According to r2SCAN, the (001) surface of Nb2Pt3 in Immm (21.2 Å film) has a calculated bandgap energy of 0.00 eV. At the HSE06+D3 level, a 2D form of Sn3Ge2S2Se8 in Cm, no. 8 (2-layer) shows a calculated bandgap energy of 1.04 eV. According to PBEsol+DMFT, CoTi2S4(001) surface in C2/m, no. 12 (10.2 Å thick film) has a calculated bandgap energy of 0.00 eV. According to HSE06, Ag4Zn5(100) surface in I4/mmm, no. 139 (12.4 Å thick film) has a calculated bandgap energy of 0.00 eV. According to HISS, VRh in P4/mmm has a calculated bandgap energy of 0.00 eV. At the HSE06 level, SnSi7GeC in Cm, no. 8 shows a calculated bandgap energy of 0.00 eV. At the HSE06 level, Pb2SnS3(010) surface in Pmmn, no. 59 (12.4 Å thick film) shows a calculated bandgap energy of 1.77 eV. At the N12-SX level, the (11-20) surface of HgGaSbTe in R3m (6.6 Å film) shows a calculated bandgap energy of 0.86 eV. According to HSE06, a (10-10) surface slab of BaGa5 (film thickness ~8 Å) has a calculated bandgap energy of 0.00 eV. At the HSE06 level, the (010) surface of GaAlSSe2 in Cc (5.7 Å film) shows a calculated bandgap energy of 2.68 eV. At the HSE03 level, HfZr4N(110) surface in P-1, no. 2 (11.1 Å thick film) shows a calculated bandgap energy of 0.00 eV. According to HSE06, a (100) surface slab of Pd4Au5 (~8 Å thick ({110} of the parent cubic lattice), outermost Au replaced by Cu) has a calculated bandgap energy of 0.00 eV. According to HSE06, the (110) surface of NaLiZnSe2 in C2/m (11.4 Å film) has a calculated bandgap energy of 2.83 eV. At the r2SCAN level, Sc3Au2Cu(110) surface in P4/mmm, no. 123 (9.4 Å thick film) shows a calculated bandgap energy of 0.00 eV. At the HSE06 level, CaY3(10-10) surface in P63/mmc, no. 194 (12.6 Å thick film) shows a calculated bandgap energy of 0.00 eV. At the HSE03 level, europium(II) chloride in Pnma, no. 62 shows a calculated bandgap energy of 2.99 eV.